Computed values

r2SCAN run on Sn8PtPd (C222, No. 21) finished: density of states within about 0.4 eV of the Fermi level = 0.354 states/eV per atom, highest zone-centre vibration of the computed cell = 155.5 cm⁻¹, energy of mixing from PtSn4 and PdSn4 in the Ccce structure = 2.58 meV/atom
LDA (VWN) run on MgAg2Cd (Fm-3m) finished: density of states within about 0.2 eV of the Fermi level = 0.262 states/eV per atom, mean Fermi velocity = 13.77 10⁵ m/s
HSE03 run on ordered Sb2Se1.5Te1.5 (P2/m, No. 10), 2D sheet, number of layers: 2 finished: calculated smallest direct gap = 0.478 eV
PBEsol run on rock-salt YAs (Fm-3m), (001) surface, 5.7 Å film finished: surface energy = 0.78 J/m2
LDA run on CSi3 (P3m1), (11-20) surface, 6.7 Å film (remark: doubtful: it includes the strain energy of another functional's geometry) finished: surface energy = 0.93 J/m2
PBE0@PBE run on SnKCsCl6 (F-43m, No. 216) finished: calculated band gap = 4.63 eV
PBE run on ordered W0.75Mo0.25Si2 (Pmmm, No. 47) finished: lattice constant a = 3.231 Å, lattice constant b = 6.456 Å, lattice constant c = 7.876 Å
PBE run on (001) magnesium metagermanate surface (C2/m, No. 12), 5.7 Å slab finished: electron affinity = 4.88 eV
PBEsol run on (11-20) PtPdSbI surface (P3m1, No. 156), 6.3 Å slab (remark: doubtful: it includes the strain energy of another functional's geometry) finished: surface energy = 0.48 J/m2
PBE run on (010) tin monosulfide surface (Pnma, No. 62), 6.0 Å slab finished: ionization energy = 5.02 eV; vs measured: SnS (Pnma): ionisation energy 4.71 eV (single crystal, 300 K, XPS)
r2SCAN run on GaIn5N6 (P31m, No. 157), magnesium incorporated on the indium sublattice (Mg_In) (site 2 of 2), 1 out of 15 finished: lattice constant a = 6.026 Å, lattice constant c = 5.617 Å, mean distance from the doped site to its 4 nearest neighbours = 2.124 Å, change in volume per atom = -0.873 %
PBE run on (11-20) Sn2SbCl surface (R-3m, No. 166), 6.7 Å slab finished: calculated band gap = 0.00 eV
HSE06 run on (100) tetragonal zirconia surface, 7.2 Å slab finished: electron affinity = 1.81 eV; vs measured: ZrO2 (phase not stated): electron affinity 2.5 eV
SevenNet-l3i5 (machine-learned potential) run on Ruddlesden–Popper Cs2CdCl4 (I4/mmm) finished: bulk modulus = 16 GPa
PBEsol run on (10-10) CoCdO2 surface (R-3m, No. 166), 4.4 Å slab finished: mean distance to the nearest neighbour = 1.966 Å, distance between the film's outermost nuclei = 3.872 Å, shortest distance between two atoms = 1.797 Å
LDA run on TaMoS4 (Pmmn) finished: volume = 17.5 Å³/atom